| Crystal | Space group | System | Method | Remark | Result |
|---|---|---|---|---|---|
| MoSiGe | P3<sub>2</sub>12 | - | DFT-LDA | doubtful | index of refraction n for 589 nm light 4.988; extinction coefficient κ (λ = 589 nm) 2.630 |
| rutile SnO2 | P42/mnm | Ge substituting for O, 25% Ge | DFT-LDA | doubtful | index of refraction n for 589 nm light 2.731 |
| WAu4 | I4/m | - | r2SCAN meta-GGA | doubtful: two programs disagree under PBEsol | index of refraction n for 589 nm light 3.655; index of refraction n for 193 nm light 1.288; extinction coefficient κ (λ = 193 nm) 2.099 |
| Ti<sub>3</sub>Fe<sub>2</sub>Cu | P4/mmm | - | DFT (PBEsol) | doubtful: two programs disagree under PBEsol | index of refraction n for 589 nm light 3.983; extinction coefficient κ (λ = 193 nm) 2.277 |
| rock-salt VN | Fm-3m | - | DFT (PBEsol) | - | index of refraction n for 589 nm light 0.826; index of refraction n for 193 nm light 2.292 |
| LiRhSe<sub>2</sub> | P-3m1 | - | rVV10 | doubtful: the k-mesh, or the interpolation on it, may be too coarse | index of refraction n for 589 nm light 3.610; extinction coefficient κ (λ = 193 nm) 1.577 |
| NiAg<sub>7</sub>Au<sub>4</sub>In<sub>4</sub> | P-43m | - | DFT (PBEsol) | doubtful | index of refraction n for 589 nm light 1.659; index of refraction n for 193 nm light 1.197 |
| MgCd<sub>7</sub>Si<sub>4</sub> | P-43m | - | DFT (PBEsol) | doubtful | index of refraction n for 589 nm light 4.575; extinction coefficient κ (λ = 589 nm) 3.870; index of refraction n for 193 nm light 0.427 |